Calculated properties

the third transition state in the aqueous oxidation of the Ga-P bond of Ga(OH)2(H2O)-PH2 (a cluster model of GaP) by H2O2, 2 further explicit waters, etchant at 1 mol/L, multistep oxidation; at this point: P-O forms, Ga-P breaks, O-O breaks and H transfer / B3LYP-D4/C-PCM / interatomic distance r(Ga-P) for the bond to the departing group: 2.911 Å / imaginary-mode frequency νi (magnitude): 568 cm⁻¹